Computed values

[ωB97M-V/SMD//B3LYP-D4 with no outer waters] the aqueous equilibrium [WO(C6H4O2)(C6H5O2)(OH)] + C6H6O2 ⇌ [WO(C6H4O2)(C6H5O2)2] + H2O, ligand, in any protonation state: catecholate (remark: not checked against measurements, and ωB97M-V/SMD's mean absolute error on binding constants is 9.3 log units): log10 of the equilibrium constant at 25 °C = -1.7, standard Gibbs energy of reaction at 25 °C = 9.7 kJ/mol
[LC-ωPBE-D3(BJ)/SMD//B3LYP-D4] the aqueous reaction HCl + Hf(OH)3(OHfF2(OH)) → HfF2Cl(OH) + Hf(OH)4, undissociated molecules at 1 mol/L in pure water, no explicit solvent (remark: checked against only a few measurements): Gibbs energy of reaction at 25 °C = -16.1 kJ/mol
[HSE06 on r2SCAN geometries] carborundum in No. 216, Si-site Ge impurity at the Lomer edge dislocation with C core, Burgers vector 1/2⟨110⟩, line along ⟨110⟩, glide plane (001), core structure: 5/7 ring, one defect per 12.3 Å of line (remark: the same calculation in r2SCAN missed its lab check in Si; the crystal between the cell's cores is strongly sheared): binding energy to the dislocation (positive if they attract, charge 0) = 0.60 eV
[LAK on r2SCAN geometries] amorphous In-Ga oxide (In:Ga = 1:2), In atom (bonded to 6 O at 2.10 to 2.36 Å), defect-free, quenched sample 7 (remark: such values missed their lab check, which had only other elements; a learned potential made the glass): quadrupole coupling C_Q of ¹¹⁵In = 248 MHz
[r2SCAN+rVV10] a-Al₃O₃N, one triplet O2 molecule, lowest-energy interstitial site of one cell, centre 2.18 Å from the nearest pristine host atom, shortest contact with the host O···Al 2.16 Å, static configuration (remark: a learned potential made the glass; the search can miss sites where the gas takes an electron or reacts; the gas is partly an ion, which semilocal DFT favours; another electronic state may be lower): harmonic wavenumber of the guest with the glass held still (highest mode) = 1390 cm-1, harmonic wavenumber of the guest with the glass held still (2nd highest mode) = 360 cm-1, harmonic wavenumber of the guest with the glass held still (3rd highest mode) = 310 cm-1, harmonic wavenumber of the guest with the glass held still (4th highest mode) = 220 cm-1, harmonic wavenumber of the guest with the glass held still (5th highest mode) = 170 cm-1, harmonic wavenumber of the guest with the glass held still (6th highest mode) = 160 cm-1
[PBEsol] S at the coincidence interface of Ru(0001) with bcc Ta(110), one solute atom per 0.76 nm², matched at 6:5 surface cells, rotated by 19.5°, Ta strained by 0.2% and -1.8% (remark: not checked against measurements; an idealized interface, with no sites tried inside the Ta): segregation energy from a substitutional site in bulk Ru (negative if bound) (most stable site) = -1.69 eV
[HSE06 on r2SCAN geometries] a-In–Ga–Zn–O with cation ratio In:Ga:Zn = 5:1:6, In atom (bonded to 5 O; 3.78 Å from the defect) at an O vacancy holding one H (charge -1; as H on metal; the missing O was bonded to 4 Zn; nearest metals Zn at 1.8 Å, Zn at 1.9 Å, Zn at 2.1 Å, Zn at 2.1 Å and Ga at 3.5 Å) (remark: such values missed their lab check, which had only other elements; a learned potential made the glass; it may ionize in a larger cell; metals trap two of the electrons, and in HSE06 such forms are almost never as stable as charge +1): quadrupole coupling C_Q of ¹¹⁵In = -249 MHz
[PBEsol ΔSCF on r2SCAN+rVV10 geometries] clean Cu(111) surface, C atom (bonded to 2 H, N and C; one of 4 alike) of intact adsorbed Hf(NEtMe)4, surface concentration Γ = 0.67 nm⁻² (remark: its lab check passed, but had no case like this): core-level C 1s binding energy (from the Fermi level, calibrated to one measured line) = 285.52 eV